FeMn3Nb4 in No. 47 by PBEsol -> volume 13.8 A^3/atom
Ag5Mg4Ta in No. 123 by WC -> volume 17.4 A^3/atom
Al7Co2Cu2Ni3 in No. 38, ε_biax = -3% in the (010) plane by PBEsol -> volume 11.4 A^3/atom
ordered Mg0.4Hg0.4Zn0.2S in No. 160 by HSE06 -> volume 23.4 A^3/atom